GGA-PBEsol gives anatase HfO2 (applied [110]–[001] shear of +1.2%) a static relative permittivity of 12.8. As measured, unstrained HfO2 (phase not stated) has a static permittivity of 25 (bulk value).